According to rev-vdW-DF2, hafnium zirconium nitride (HfZrN) (#65) (under 4 GPa) has a DOS at the Fermi level of 0.472 states/eV per atom.
At the LDA (VWN) level, δ-TaN (Fm-3m) shows a DOS at the Fermi level of 0.369 states/eV per atom and a Fermi velocity averaged over the Fermi surface of 10.29 10⁵ m/s.
According to rev-vdW-DF2, a two-dimensional crystal of CdSiS3 has a DOS at the Fermi level of 0.328 states/eV per atom.
According to vdW-DF-cx, the V-Ni-Cu compound VNiCu (#44) has a DOS at the Fermi level of 0.667 states/eV per atom and a Fermi velocity averaged over the Fermi surface of 3.609 10⁵ m/s.